Relaxed structures from a DFT study of these cases:
- the reaction Sc(dmae)2* + F* + Hdmae(g) → Sc(dmae)3* + HF(g) (dmae = 2-dimethylaminoethoxide) at a top Sc atom (originally bonded to 5 F) on ScF3(100) at its fivefold site
- the reaction Sc(dmae)3* → Sc vacancy + Sc(dmae)3(g) (dmae = 2-dimethylaminoethoxide) at a top Sc atom (originally bonded to 5 F) on ScF3(100) at its fivefold site
- the reaction Sc* + 3 F* → Sc vacancy + ScF3(g) at a top Sc atom (originally bonded to 5 F) on ScF3(100) at its fivefold site
- the reaction Sc* + 3 F* + 3 Hdmae(g) → Sc vacancy + Sc(dmae)3(g) + 3 HF(g) (dmae = 2-dimethylaminoethoxide) at a top Sc atom (originally bonded to 5 F) on ScF3(100) at its fivefold site
- the etch reaction ScF3(s) + 3 Hdmae(g) → Sc(dmae)3(g) + 3 HF(g) (dmae = 2-dimethylaminoethoxide) of bulk ScF3 (Pm-3m)
- a top Sc atom (originally bonded to 5 F) carrying 2 dmae (the surface has 2 F fewer; dmae = 2-dimethylaminoethoxide) on ScF3(100) at its fivefold site
- a top Sc atom (originally bonded to 5 F) carrying 3 dmae (the surface has 3 F fewer; dmae = 2-dimethylaminoethoxide) on ScF3(100) at its fivefold site

They can include metastable forms and reference structures, such as a clean host or a free molecule. Learned potentials proposed many of the starting structures, and made any amorphous part.

A slab (C12F87H30N3O3Sc30), relaxed in r2SCAN+rVV10 with the first 35 atoms held:
165
Lattice="12.7155 0 0 0 12.7155 0 0 0 32.5" pbc="T T F"
F 8.837 1.39 6.002
F 1.21 3.934 6.002
F 6.298 6.477 6
F 11.379 9.02 6.001
F 3.749 11.561 6.002
Sc 8.912 1.263 7.825
Sc 1.282 3.806 7.824
Sc 6.368 6.349 7.822
Sc 11.455 8.892 7.823
Sc 3.825 11.435 7.824
F 10.866 0.598 7.906
F 0.639 1.844 7.917
F 3.237 3.141 7.907
F 5.725 4.387 7.915
F 8.323 5.684 7.906
F 10.812 6.931 7.918
F 0.694 8.227 7.903
F 3.183 9.474 7.919
F 5.78 10.771 7.904
F 8.268 12.017 7.918
F 4.487 0.663 8.087
F 6.963 1.904 8.101
F 9.573 3.205 8.089
F 12.049 4.447 8.099
F 1.943 5.748 8.091
F 4.419 6.989 8.096
F 7.029 8.292 8.088
F 9.506 9.533 8.1
F 12.117 10.835 8.087
F 1.877 12.076 8.102
Sc 0.005 0.001 8.293
Sc 5.091 2.544 8.293
Sc 10.177 5.087 8.293
Sc 2.548 7.63 8.292
Sc 7.634 10.173 8.293
F 3.926 11.302 9.943
F 8.968 1.2 10.006
F 1.334 3.748 9.982
F 6.406 6.244 9.97
F 11.517 8.858 10.041
F 12.619 0.082 10.206
F 5.002 2.719 10.204
F 10.119 5.146 10.206
F 2.485 7.73 10.217
F 7.525 10.268 10.197
Sc 1.278 3.806 11.936
Sc 6.366 6.351 11.918
Sc 3.809 11.442 11.879
F 1.877 11.983 11.876
F 4.371 0.667 11.97
Sc 8.909 1.269 12.006
F 6.946 1.843 11.96
F 4.432 6.909 12.023
F 6.906 8.298 12.023
Sc 11.449 8.889 12.046
F 0.737 1.882 12.107
F 9.452 3.219 12.108
F 12.06 4.368 12.094
F 1.838 5.746 12.09
F 8.286 5.805 12.126
F 10.913 6.947 12.077
F 9.488 9.442 12.059
F 8.356 12.028 12.092
F 10.858 0.739 12.188
F 3.206 3.265 12.19
F 5.8 4.437 12.247
F 0.685 8.346 12.249
F 3.276 9.512 12.185
Sc 7.629 10.179 12.209
F 12.002 10.839 12.173
F 5.736 10.889 12.187
Sc 5.094 2.537 12.251
Sc 10.175 5.087 12.261
Sc 2.554 7.627 12.28
Sc 0.007 12.714 12.263
F 3.728 11.586 13.938
F 8.657 1.238 14
F 1.244 3.808 14.034
F 6.392 6.509 14.009
F 11.336 8.819 14.084
F 5.063 2.414 14.224
F 10.119 5.253 14.215
F 2.722 7.519 14.246
F 7.612 10.157 14.205
F 0.454 12.692 14.178
F 10.788 0.189 15.015
F 10.416 2.93 15.144
Sc 3.755 11.443 15.834
Sc 9.329 1.366 15.926
Sc 1.366 3.693 15.936
Sc 6.449 6.351 15.907
F 7.196 1.968 16.053
F 0.668 8.116 16.088
Sc 11.434 8.708 16.147
F 12.116 10.678 16.137
F 5.664 10.758 16.116
Sc 12.477 12.646 16.141
F 5.765 4.494 16.182
Sc 10.232 4.707 16.213
F 8.273 5.594 16.225
F 10.859 6.745 16.212
F 9.476 9.445 16.189
F 3.216 9.559 16.195
Sc 7.662 10.243 16.195
F 1.94 12.06 16.215
F 4.531 0.5 16.336
F 0.646 1.855 16.278
Sc 5.286 2.47 16.314
F 3.215 3.048 16.286
F 2.025 5.556 16.289
F 4.599 6.966 16.316
Sc 2.589 7.56 16.356
F 7.032 8.216 16.44
F 12.266 4.342 16.507
O 8.239 12.177 16.56
O 9.32 3.126 17.242
O 10.887 0.699 17.303
H 6.712 0.177 17.781
C 7.779 12.647 17.817
F 11.34 8.829 18.049
H 8.281 0.868 18.099
H 9.645 7.262 18.143
F 5.37 2.434 18.181
F 2.594 7.692 18.209
H 1.883 10.822 18.228
H 2.311 0.55 18.259
H 7.795 4.06 18.277
C 8.682 3.438 18.455
H 11.946 6.531 18.548
H 0.243 10.231 18.52
N 7.392 10.356 18.542
N 0.433 12.335 18.487
N 10.238 5.303 18.588
H 8.324 6.164 18.596
H 5.449 9.535 18.567
H 5.51 11.31 18.581
C 11.111 0.961 18.658
H 1.02 1.63 18.777
H 11.655 1.908 18.781
C 9.353 6.452 18.801
C 0.969 10.994 18.791
C 1.427 0.627 18.89
H 12.259 4.82 18.919
H 9.092 9.173 18.907
H 9.154 11.421 18.872
C 8.081 11.621 18.88
H 8.313 2.544 18.973
H 7.532 8.319 18.995
C 5.979 10.404 18.959
C 11.58 5.656 19.081
H 11.319 11.606 19.14
H 10.167 1.068 19.213
C 8.054 9.243 19.233
C 11.899 12.526 19.247
C 9.697 4.145 19.328
H 10.521 3.462 19.53
H 9.422 6.794 19.843
H 1.715 0.479 19.94
H 1.195 10.912 19.862
H 7.79 11.965 19.883
H 5.911 10.405 20.054
H 11.544 5.889 20.153
H 9.272 4.464 20.29
H 8.025 9.395 20.32
H 12.111 12.679 20.317

A slab (C12F87H30N3O3Sc30), relaxed in r2SCAN+rVV10 with the first 35 atoms held:
165
Lattice="12.7155 0 0 0 12.7155 0 0 0 32.5" pbc="T T F"
F 8.837 1.39 6.002
F 1.21 3.934 6.002
F 6.298 6.477 6
F 11.379 9.02 6.001
F 3.749 11.561 6.002
Sc 8.912 1.263 7.825
Sc 1.282 3.806 7.824
Sc 6.368 6.349 7.822
Sc 11.455 8.892 7.823
Sc 3.825 11.435 7.824
F 10.866 0.598 7.906
F 0.639 1.844 7.917
F 3.237 3.141 7.907
F 5.725 4.387 7.915
F 8.323 5.684 7.906
F 10.812 6.931 7.918
F 0.694 8.227 7.903
F 3.183 9.474 7.919
F 5.78 10.771 7.904
F 8.268 12.017 7.918
F 4.487 0.663 8.087
F 6.963 1.904 8.101
F 9.573 3.205 8.089
F 12.049 4.447 8.099
F 1.943 5.748 8.091
F 4.419 6.989 8.096
F 7.029 8.292 8.088
F 9.506 9.533 8.1
F 12.117 10.835 8.087
F 1.877 12.076 8.102
Sc 0.005 0.001 8.293
Sc 5.091 2.544 8.293
Sc 10.177 5.087 8.293
Sc 2.548 7.63 8.292
Sc 7.634 10.173 8.293
F 3.936 11.297 9.941
F 8.967 1.206 10.013
F 1.333 3.741 9.977
F 6.404 6.245 9.968
F 11.519 8.857 10.046
F 12.617 0.091 10.205
F 5.006 2.713 10.205
F 10.123 5.14 10.208
F 2.487 7.735 10.217
F 7.508 10.259 10.195
Sc 1.278 3.808 11.928
Sc 6.365 6.348 11.915
Sc 3.807 11.441 11.875
F 1.879 11.993 11.854
F 4.383 0.662 11.97
Sc 8.91 1.266 12.015
F 6.952 1.853 11.973
F 4.435 6.917 12.026
F 6.912 8.292 12.034
F 0.727 1.889 12.12
F 9.46 3.214 12.129
F 12.062 4.376 12.096
F 1.848 5.745 12.072
F 8.283 5.794 12.117
F 10.904 6.951 12.084
Sc 11.448 8.891 12.054
F 9.489 9.448 12.052
F 8.346 12.028 12.074
F 10.856 0.729 12.188
F 3.204 3.253 12.184
F 5.79 4.437 12.241
F 3.268 9.514 12.187
Sc 7.628 10.178 12.205
F 12.011 10.839 12.173
F 5.73 10.878 12.205
Sc 0.01 -0.001 12.264
Sc 5.095 2.534 12.252
Sc 10.175 5.087 12.263
Sc 2.554 7.627 12.28
F 0.682 8.337 12.255
F 3.69 11.596 13.929
F 8.649 1.198 14.013
F 1.262 3.842 14.02
F 6.396 6.482 14.006
F 11.34 8.839 14.095
F 5.066 2.413 14.227
F 10.11 5.269 14.216
F 2.72 7.513 14.247
F 7.644 10.164 14.198
F 0.478 12.679 14.175
F 10.834 0.267 15.001
F 10.375 2.944 15.135
Sc 3.742 11.434 15.822
Sc 9.329 1.357 15.94
Sc 1.377 3.717 15.919
Sc 6.449 6.335 15.903
F 7.199 1.948 16.076
F 0.679 8.14 16.098
F 5.665 10.775 16.052
Sc 12.501 12.673 16.143
F 0.679 1.871 16.235
F 5.776 4.476 16.188
Sc 10.232 4.713 16.209
F 10.866 6.754 16.212
Sc 11.439 8.725 16.166
F 9.471 9.442 16.208
F 3.252 9.543 16.201
Sc 7.655 10.234 16.186
F 12.096 10.711 16.175
F 1.901 11.966 16.218
F 4.496 0.499 16.324
Sc 5.286 2.458 16.316
F 3.22 3.065 16.29
F 2.022 5.571 16.3
F 8.274 5.593 16.251
F 4.601 6.945 16.317
Sc 2.595 7.566 16.36
F 7.021 8.209 16.403
F 12.267 4.339 16.479
O 8.231 12.155 16.61
O 10.864 0.64 17.315
O 9.334 3.12 17.252
H 6.645 0.135 17.762
C 7.707 12.597 17.853
F 11.342 8.819 18.063
H 8.2 0.806 18.185
H 2.166 1.331 18.197
F 5.345 2.409 18.184
H 9.671 7.254 18.172
F 2.619 7.689 18.214
H 7.853 4.058 18.346
H 5.314 9.468 18.428
H 2.626 12.36 18.448
C 8.742 3.428 18.487
H 11.983 6.553 18.513
N 7.26 10.287 18.513
H 1.063 10.669 18.51
H 5.382 11.244 18.511
N 0.553 12.706 18.48
N 10.294 5.299 18.583
H 8.369 6.135 18.629
C 10.936 0.686 18.71
C 1.931 0.423 18.751
H 12.652 1.95 18.8
C 9.396 6.434 18.824
H 12.082 10.969 18.811
H 12.328 4.846 18.871
H 7.391 8.238 18.928
H 8.947 9.101 18.911
C 5.831 10.319 18.872
C 7.932 11.543 18.91
H 8.385 2.534 19.013
C 11.641 5.671 19.049
C 0.368 11.342 19.011
H 8.999 11.326 18.967
C 12.359 0.949 19.133
H 10.289 1.468 19.121
H 10.598 12.451 19.145
C 7.899 9.159 19.204
C 9.794 4.126 19.324
H 10.635 3.444 19.466
H 2.072 0.603 19.825
H 9.476 6.764 19.869
H 7.586 11.874 19.9
H 5.717 10.282 19.963
H 11.623 5.9 20.123
H 0.56 11.317 20.093
H 12.466 0.902 20.228
H 9.419 4.42 20.315
H 7.834 9.289 20.292

A slab (C12F87H30N3O3Sc30), relaxed in r2SCAN+rVV10 with the first 35 atoms held:
165
Lattice="12.7155 0 0 0 12.7155 0 0 0 32.5" pbc="T T F"
F 8.837 1.39 6.002
F 1.21 3.934 6.002
F 6.298 6.477 6
F 11.379 9.02 6.001
F 3.749 11.561 6.002
Sc 8.912 1.263 7.825
Sc 1.282 3.806 7.824
Sc 6.368 6.349 7.822
Sc 11.455 8.892 7.823
Sc 3.825 11.435 7.824
F 10.866 0.598 7.906
F 0.639 1.844 7.917
F 3.237 3.141 7.907
F 5.725 4.387 7.915
F 8.323 5.684 7.906
F 10.812 6.931 7.918
F 0.694 8.227 7.903
F 3.183 9.474 7.919
F 5.78 10.771 7.904
F 8.268 12.017 7.918
F 4.487 0.663 8.087
F 6.963 1.904 8.101
F 9.573 3.205 8.089
F 12.049 4.447 8.099
F 1.943 5.748 8.091
F 4.419 6.989 8.096
F 7.029 8.292 8.088
F 9.506 9.533 8.1
F 12.117 10.835 8.087
F 1.877 12.076 8.102
Sc 0.005 0.001 8.293
Sc 5.091 2.544 8.293
Sc 10.177 5.087 8.293
Sc 2.548 7.63 8.292
Sc 7.634 10.173 8.293
F 3.916 11.301 9.936
F 8.966 1.213 10.02
F 1.332 3.755 9.975
F 6.4 6.254 9.967
F 11.51 8.86 10.051
F 12.614 0.076 10.206
F 5.006 2.71 10.203
F 10.131 5.138 10.21
F 2.495 7.727 10.218
F 7.539 10.248 10.196
Sc 1.276 3.81 11.927
Sc 6.366 6.348 11.914
Sc 3.806 11.441 11.871
F 1.873 11.982 11.882
F 4.365 0.667 11.965
Sc 8.906 1.269 12.025
F 6.945 1.84 11.979
F 4.433 6.909 12.039
F 0.734 1.888 12.082
F 9.448 3.219 12.136
F 12.057 4.372 12.108
F 1.838 5.749 12.085
F 8.288 5.807 12.102
F 10.911 6.948 12.098
F 6.905 8.295 12.053
Sc 11.451 8.892 12.059
F 9.489 9.44 12.088
F 8.36 12.03 12.076
F 10.855 0.743 12.196
Sc 5.091 2.534 12.249
F 3.205 3.267 12.18
F 5.799 4.431 12.224
F 0.689 8.349 12.236
F 3.278 9.51 12.183
Sc 7.629 10.182 12.208
F 12.001 10.845 12.189
F 5.736 10.89 12.153
Sc 0.006 0.006 12.264
Sc 10.172 5.089 12.27
Sc 2.555 7.628 12.283
F 3.743 11.571 13.927
F 8.649 1.21 14.032
F 1.257 3.811 14.016
F 6.404 6.446 14.002
F 11.379 8.815 14.097
F 0.457 0.034 14.177
F 5.068 2.407 14.221
F 10.068 5.244 14.231
F 7.592 10.236 14.194
F 2.704 7.524 14.254
F 10.81 0.243 15.027
F 10.416 2.911 15.183
Sc 3.749 11.422 15.821
Sc 1.368 3.714 15.917
Sc 6.447 6.322 15.902
Sc 9.315 1.328 15.968
F 7.156 1.835 16.105
F 0.666 8.128 16.148
F 9.466 9.431 16.098
F 12.094 10.717 16.148
F 5.67 10.792 16.107
Sc 12.505 12.675 16.149
F 5.815 4.444 16.167
Sc 10.217 4.693 16.225
Sc 11.422 8.716 16.167
F 3.249 9.535 16.209
Sc 7.661 10.228 16.186
F 1.907 11.976 16.164
F 4.469 0.496 16.324
F 0.666 1.885 16.292
Sc 5.267 2.437 16.31
F 3.217 3.065 16.259
F 2.031 5.564 16.301
F 8.281 5.664 16.325
F 10.829 6.754 16.264
F 4.597 6.92 16.325
F 6.994 8.218 16.326
F 12.27 4.397 16.432
Sc 2.59 7.557 16.37
O 8.261 12.116 16.727
O 9.212 3.119 17.195
O 10.912 0.675 17.358
H 6.551 12.664 17.781
C 7.621 12.486 17.946
F 11.265 8.956 18.047
F 5.292 2.441 18.183
F 2.632 7.681 18.224
H 1.373 10.582 18.228
H 8.02 0.716 18.334
H 5.461 9.103 18.333
H 2.715 12.56 18.312
H 1.966 1.436 18.358
H 7.524 3.192 18.405
C 8.615 3.28 18.458
N 7.316 10.109 18.497
N 0.614 12.53 18.485
H 11.18 3.036 18.633
N 10.373 4.977 18.614
H 5.349 10.854 18.589
C 10.937 0.284 18.704
H 8.348 5.421 18.664
H 10.035 7.042 18.726
H 7.685 8.055 18.72
C 1.919 0.429 18.767
H 11.724 6.579 18.773
H 9.138 9.078 18.765
H 12.418 10.629 18.759
H 10.693 11.93 18.789
C 5.896 9.952 18.86
C 0.671 11.108 18.874
H 12.337 4.34 18.956
C 9.004 4.634 19.037
C 7.839 11.408 18.988
H 8.969 2.492 19.139
C 11.324 3.988 19.141
C 10.729 6.306 19.117
C 8.095 9 19.075
H 8.908 11.283 19.15
H 12.542 1.59 19.222
C 12.312 0.525 19.28
H 10.198 0.835 19.304
H 2.099 0.467 19.849
H 5.798 9.797 19.941
H 1.005 11.013 19.916
H 7.374 11.674 19.947
H 8.93 4.622 20.135
H 11.189 3.858 20.224
H 10.707 6.324 20.215
H 8.037 9.018 20.171
H 12.364 0.222 20.337

A slab (C12F87H30N3O3Sc30), relaxed in r2SCAN+rVV10 with the first 35 atoms held:
165
Lattice="12.7155 0 0 0 12.7155 0 0 0 32.5" pbc="T T F"
F 8.837 1.39 6.002
F 1.21 3.934 6.002
F 6.298 6.477 6
F 11.379 9.02 6.001
F 3.749 11.561 6.002
Sc 8.912 1.263 7.825
Sc 1.282 3.806 7.824
Sc 6.368 6.349 7.822
Sc 11.455 8.892 7.823
Sc 3.825 11.435 7.824
F 10.866 0.598 7.906
F 0.639 1.844 7.917
F 3.237 3.141 7.907
F 5.725 4.387 7.915
F 8.323 5.684 7.906
F 10.812 6.931 7.918
F 0.694 8.227 7.903
F 3.183 9.474 7.919
F 5.78 10.771 7.904
F 8.268 12.017 7.918
F 4.487 0.663 8.087
F 6.963 1.904 8.101
F 9.573 3.205 8.089
F 12.049 4.447 8.099
F 1.943 5.748 8.091
F 4.419 6.989 8.096
F 7.029 8.292 8.088
F 9.506 9.533 8.1
F 12.117 10.835 8.087
F 1.877 12.076 8.102
Sc 0.005 0.001 8.293
Sc 5.091 2.544 8.293
Sc 10.177 5.087 8.293
Sc 2.548 7.63 8.292
Sc 7.634 10.173 8.293
F 3.934 11.307 9.932
F 8.955 1.193 10.019
F 1.297 3.748 9.982
F 6.403 6.258 9.96
F 11.48 8.795 10.06
F 12.583 0.141 10.196
F 5.132 2.686 10.199
F 10.153 5.181 10.219
F 2.479 7.748 10.214
F 7.509 10.262 10.198
F 1.914 12.144 11.835
Sc 6.366 6.349 11.906
Sc 3.803 11.456 11.863
F 4.538 0.622 11.974
Sc 8.898 1.254 12.006
F 3.194 3.099 11.954
Sc 1.298 3.808 11.955
F 4.473 7.048 12.017
F 7.032 8.259 12.041
F 7.009 1.986 12.055
F 9.612 3.137 12.08
F 12.104 4.48 12.101
F 1.961 5.726 12.071
F 8.253 5.672 12.088
Sc 11.442 8.892 12.065
F 9.516 9.566 12.074
F 12.132 10.796 12.058
F 8.191 12.08 12.07
Sc 0.001 0.002 12.239
F 10.778 0.545 12.226
F 0.573 1.934 12.167
Sc 5.093 2.547 12.25
F 5.671 4.487 12.227
F 3.131 9.577 12.163
Sc 7.611 10.179 12.211
F 5.672 10.749 12.211
Sc 10.18 5.062 12.275
F 10.767 6.983 12.288
Sc 2.551 7.64 12.28
F 0.629 8.217 12.252
F 3.64 11.67 13.902
F 1.664 3.751 13.968
F 6.393 6.505 13.976
F 8.654 1.18 14.065
F 11.377 9.033 14.107
F 5.012 2.511 14.232
F 9.882 4.881 14.235
F 7.638 10.31 14.203
F 0.299 12.604 14.172
F 2.717 7.642 14.25
F 12.29 4.872 14.922
F 10.953 1.116 15.051
Sc 3.694 11.597 15.795
Sc 1.195 3.999 15.861
Sc 6.507 6.44 15.876
Sc 9.159 1.336 16.002
F 5.602 10.87 15.993
F 0.673 2.059 16.096
F 7.131 2.077 16.117
Sc 10.632 5.051 16.13
Sc 12.483 0.249 16.15
F 5.81 4.606 16.25
F 8.352 5.831 16.152
F 10.916 7.034 16.152
F 0.708 8.428 16.155
Sc 11.473 9.028 16.178
F 3.208 9.732 16.235
F 9.473 9.699 16.184
Sc 7.593 10.343 16.196
F 11.997 11.007 16.175
F 1.868 12.192 16.185
F 4.456 0.646 16.31
Sc 5.136 2.644 16.324
F 3.142 3.322 16.32
F 1.932 5.811 16.304
F 4.637 7.108 16.269
F 7.071 8.339 16.32
Sc 2.621 7.732 16.366
O 9.595 3.276 16.668
O 8.07 12.282 16.788
F 12.339 4.231 17.182
O 10.738 0.656 17.357
H 7.994 3.908 17.815
C 8.95 3.388 17.932
H 7.092 0.927 18.034
F 11.315 9.046 18.07
H 5.631 11.8 18.147
C 7.591 12.67 18.081
H 2.642 0.379 18.2
F 5.293 2.508 18.185
H 9.25 7.284 18.206
F 2.727 7.855 18.219
H 5.107 9.487 18.222
H 1.799 1.915 18.335
H 8.701 2.394 18.334
H 1.415 11.015 18.308
N 0.551 0.215 18.444
N 7.045 10.298 18.449
N 10.192 5.436 18.477
H 8.136 5.924 18.459
C 6.59 11.686 18.649
C 10.847 0.484 18.745
C 1.831 0.893 18.706
H 12.431 10.994 18.742
H 8.44 0.03 18.767
C 9.083 6.362 18.76
H 6.338 8.343 18.758
H 9.106 10.622 18.824
C 9.856 4.074 18.934
H 11.578 6.97 18.861
C 5.983 9.366 18.858
C 0.652 11.527 18.892
H 12.333 1.991 18.967
H 10.79 3.516 19.005
H 12.232 5.322 19.013
H 10.67 12.151 19.025
H 8.545 8.989 19.117
C 12.219 0.927 19.194
C 11.372 5.956 19.201
C 8.276 10.037 19.216
H 10.11 1.09 19.291
H 6.437 11.895 19.718
H 2.039 0.907 19.784
H 9.044 6.578 19.836
H 9.386 4.1 19.929
H 5.697 9.54 19.903
H 0.926 11.487 19.954
H 12.351 0.784 20.278
H 11.162 5.982 20.279
H 8.13 10.272 20.279

A slab (C12F87H30N3O3Sc30), relaxed in r2SCAN+rVV10 with the first 35 atoms held:
165
Lattice="12.7155 0 0 0 12.7155 0 0 0 32.5" pbc="T T F"
F 8.837 1.39 6.002
F 1.21 3.934 6.002
F 6.298 6.477 6
F 11.379 9.02 6.001
F 3.749 11.561 6.002
Sc 8.912 1.263 7.825
Sc 1.282 3.806 7.824
Sc 6.368 6.349 7.822
Sc 11.455 8.892 7.823
Sc 3.825 11.435 7.824
F 10.866 0.598 7.906
F 0.639 1.844 7.917
F 3.237 3.141 7.907
F 5.725 4.387 7.915
F 8.323 5.684 7.906
F 10.812 6.931 7.918
F 0.694 8.227 7.903
F 3.183 9.474 7.919
F 5.78 10.771 7.904
F 8.268 12.017 7.918
F 4.487 0.663 8.087
F 6.963 1.904 8.101
F 9.573 3.205 8.089
F 12.049 4.447 8.099
F 1.943 5.748 8.091
F 4.419 6.989 8.096
F 7.029 8.292 8.088
F 9.506 9.533 8.1
F 12.117 10.835 8.087
F 1.877 12.076 8.102
Sc 0.005 0.001 8.293
Sc 5.091 2.544 8.293
Sc 10.177 5.087 8.293
Sc 2.548 7.63 8.292
Sc 7.634 10.173 8.293
F 3.922 11.279 9.933
F 8.987 1.209 10.009
F 1.358 3.712 9.963
F 6.422 6.275 10.04
F 11.481 8.804 10.036
F 12.59 0.144 10.199
F 5.039 2.708 10.204
F 10.112 5.213 10.204
F 2.491 7.758 10.211
F 7.478 10.237 10.194
F 1.928 12.168 11.83
F 4.559 0.613 11.901
Sc 1.305 3.813 11.91
Sc 3.811 11.453 11.864
Sc 8.918 1.247 11.998
F 7.037 2.004 12.033
F 12.133 4.532 11.99
F 2.004 5.703 12.036
Sc 6.37 6.353 12.042
Sc 11.442 8.902 12.036
F 9.533 9.608 12.031
F 8.174 12.098 11.986
F 9.644 3.135 12.058
F 4.474 7.078 12.069
F 7.078 8.261 12.108
F 12.174 10.796 12.07
Sc 0.02 0.006 12.246
F 10.795 0.528 12.234
F 0.572 1.952 12.155
F 3.168 3.087 12.175
F 5.649 4.467 12.25
Sc 10.192 5.066 12.217
F 8.27 5.626 12.21
F 0.611 8.184 12.196
F 3.103 9.589 12.204
Sc 7.617 10.187 12.207
F 5.665 10.731 12.225
Sc 5.113 2.53 12.255
F 10.747 6.995 12.26
Sc 2.549 7.643 12.273
F 3.635 11.738 13.898
F 1.3 3.894 13.994
F 8.733 1.132 14.06
F 6.385 6.475 14.061
F 11.362 9.035 14.067
F 5.091 2.31 14.215
F 10.311 4.777 14.187
F 2.549 7.587 14.235
F 7.707 10.473 14.169
F 0.346 12.672 14.188
F 11.059 1.225 15.099
Sc 3.698 11.604 15.792
Sc 1.413 3.891 15.897
Sc 9.211 1.26 16.015
F 5.763 4.494 15.98
F 5.613 10.94 15.955
F 7.23 2.002 16.141
Sc 10.264 5.123 16.145
F 8.374 5.768 16.072
Sc 6.384 6.425 16.127
F 10.844 7.039 16.062
F 0.632 8.387 16.098
F 7.004 8.403 16.114
Sc 11.427 9.024 16.129
F 9.474 9.723 16.142
F 12.016 10.996 16.137
Sc 12.518 0.235 16.188
F 3.245 3.215 16.209
F 12.234 4.511 16.197
F 4.476 7.135 16.156
F 3.151 9.741 16.173
Sc 7.576 10.323 16.156
F 1.886 12.266 16.216
Sc 5.283 2.576 16.3
F 4.448 0.63 16.359
F 0.698 2.097 16.433
F 1.952 5.733 16.367
Sc 2.552 7.741 16.35
O 9.595 3.211 16.728
O 8.122 12.253 16.795
O 10.757 0.539 17.334
H 6.274 12.688 17.646
C 7.321 12.573 17.94
F 6.5 6.377 18.011
F 11.272 8.966 18.027
C 9.163 3.26 18.084
H 5.34 9.012 18.142
H 1.542 10.861 18.11
F 5.343 2.535 18.163
H 8.212 3.802 18.165
F 2.53 7.9 18.201
H 2.486 0.46 18.335
H 7.606 0.822 18.374
N 7.083 10.177 18.43
H 5.055 10.75 18.394
H 8.981 2.249 18.475
H 12.636 5.027 18.539
N 10.54 5.256 18.453
H 12.062 6.709 18.536
H 10.624 11.566 18.516
N 0.457 12.628 18.532
H 9.781 7.194 18.581
H 12.595 10.585 18.618
C 10.726 12.657 18.606
H 8.53 5.933 18.654
H 7.539 8.142 18.675
C 5.66 9.895 18.694
H 1.408 1.776 18.789
H 11.168 3.295 18.772
H 8.947 9.243 18.758
C 0.759 11.202 18.783
C 1.619 0.719 18.939
C 10.26 3.885 18.921
C 11.869 5.704 18.908
C 9.535 6.207 18.967
C 7.899 9.105 19.033
C 7.472 11.492 18.988
H 9.874 0.309 19.195
C 11.999 0.312 19.333
H 8.517 11.42 19.286
H 12.028 1.398 19.447
H 5.502 9.719 19.764
H 1.097 11.07 19.819
H 6.878 11.725 19.881
H 1.855 0.548 19.997
H 10.007 3.883 19.991
H 11.906 5.721 20.005
H 9.576 6.237 20.064
H 7.81 9.13 20.127
H 12.041 12.579 20.336
